Crystal, Symmetry, Functional, Remark, Mean κ_lat of the monoisotopic crystal at T = 300 K [W/mK]
tetragonal aluminum antimonide AlSb, P42/mnm, r2SCAN, doubtful: two programs disagree under PBEsol, 20.05